Simulation summary

LC-ωPBE-D3(BJ)/SMD//B3LYP-D4 gives the aqueous SiF3-OSiH3 + H2F3⁻ reaction (Si–O cleavage, SiO2 cluster model) (explicit solvation by 3 further H2O, 1 mol dm⁻³ etchant, by an associative mechanism) (remark: this method missed its lab check) a Gibbs free energy of the fourth transition state (Si-O bond cleavage) relative to the separated reactants at 25 °C of -5.8 kJ mol⁻¹ and a relative Gibbs energy of the post-reaction complex (25 °C, separated reactants as zero) of -29.8 kJ mol⁻¹.
LC-ωPBE-D3(BJ)/SMD//B3LYP-D4 predicts that the acid attack by aqueous H3O⁺ that hydrolyzes the Si-N bond of the Si oxynitride model cluster Si(OSiH3)2(NH2)-NHSiH3 (explicit solvation by 3 further H2O, 1 mol dm⁻³ etchant, by an associative mechanism) (remark: this method missed its lab check) has a Gibbs free energy of the fourth transition state (Si-N bond cleavage) relative to the separated reactants at 25 °C of -11.3 kJ mol⁻¹ and a relative Gibbs energy of the post-reaction complex (25 °C, separated reactants as zero) of -49.2 kJ mol⁻¹.
ωB97M-V/C-PCM//B3LYP-D4 gives the cleavage of the Si–N bond of the silicon nitride cluster model Si(NH2)3-N(SiH3)2 by H2SO4 in aqueous solution (3 additional explicit water molecules, 1 M preassociated etchant, associative pathway) (remark: this method missed its lab check) a relative Gibbs energy of TS4 (Si-O bond forming, 25 °C, separated reactants = 0) of -50.8 kJ mol⁻¹, a ΔG_IM4 relative to the sum of the isolated reactants (adduct, T = 25 °C) of -133.5 kJ mol⁻¹, a ΔG(TS5) vs. separated reactants (2 H transfers, 25 °C) of -46.4 kJ mol⁻¹, a ΔG(INT5, adduct) at 25 °C relative to separated reactants of -58.6 kJ mol⁻¹, a free energy of the sixth transition state (Si-N bond breaking) relative to the isolated reactants at 25 °C of -57.4 kJ mol⁻¹ and a relative Gibbs energy of the post-reaction complex (25 °C, separated reactants as zero) of -121.5 kJ mol⁻¹.
ωB97M-V/SMD//B3LYP-D4 gives the aqueous reaction of the HF2⁻ ion with SiF3-OB(OH)2 (a model cluster for borosilicate glass) that breaks the Si–O bond (explicit solvation by 3 further H2O, 1 mol dm⁻³ etchant, by an associative mechanism) (remark: this method missed its lab check) a ΔG‡ of TS4 measured from the separated reactants at 25 °C (Si–O scission and H transfer) of -15.8 kJ mol⁻¹ and a relative Gibbs energy of the post-reaction complex (25 °C, separated reactants as zero) of -68.3 kJ mol⁻¹.
LC-ωPBE-D3(BJ)/SMD//B3LYP-D4 gives the oxidative attack of peracetic acid on the Ge–Sn bond of GeF3–SnH3 (a cluster mimicking GeSn) in aqueous medium (microsolvated by 3 additional H2O, c(etchant) = 1 mol/L, oxidation in multiple steps) (remark: this method missed its lab check) a Gibbs energy of the fourth transition state relative to the separated reactants (Sn-O forms and Sn-O breaks, 25 °C) of 40.0 kJ/mol, a Gibbs energy of the fourth intermediate relative to the separated reactants (with the bond broken and nothing in its place, 25 °C) of 37.8 kJ/mol, a Gibbs energy of the fifth transition state relative to the separated reactants (Ge-O forms and O-O breaks, 25 °C) of 109.1 kJ/mol and a relative Gibbs energy of the post-reaction complex (25 °C, separated reactants as zero) of -377.1 kJ mol⁻¹.
ωB97M-V/SMD//B3LYP-D4 predicts that the aqueous cleavage of the Si-Si bond of Si(OSiH3)3-SiH3 (a cluster model of silicon under its native oxide) by water (3 further explicit waters, in pure water, associative path) (remark: this method missed its lab check; in ωB97M-V/SMD it lies below a neighboring minimum, so is no barrier from that side) has a ΔG‡ of TS4 measured from the separated reactants at 25 °C (step with 2 H transfers) of 78.1 kJ mol⁻¹.
LC-ωPBE-D3(BJ)/SMD//B3LYP-D4 gives the aqueous reaction of the HF2⁻ ion with Hf(OH)3–OSi(OH)3 (a molecular model of hafnium silicate) to cleave the Hf–O linkage (with 3 extra explicit water molecules and 1 M etchant, route where the new group first attaches to the metal) (remark: this method missed its lab check; no saddle was found, so a constrained structure stands in for it; includes the metal's uptake of water; the metal may hold too few waters; forms with a further bridge, which can be much lower, were left out) a Gibbs free energy of the fourth transition state (Hf-O bond cleavage) relative to the separated reactants at 25 °C of -53.1 kJ mol⁻¹.
ωB97M-V/C-PCM//B3LYP-D4 predicts that the aqueous Si(NH2)3-N(CH3)SiH3 + OH⁻ reaction (Si–N cleavage, SiCN cluster model) (explicit solvation by 3 further H2O, 1 mol dm⁻³ etchant, by an associative mechanism) (remark: this method missed its lab check) has a Gibbs energy of the fourth transition state relative to the separated reactants (Si-N breaks and 2 H transfers, 25 °C) of 88.1 kJ/mol and a relative Gibbs energy of the post-reaction complex (25 °C, separated reactants as zero) of -24.2 kJ mol⁻¹.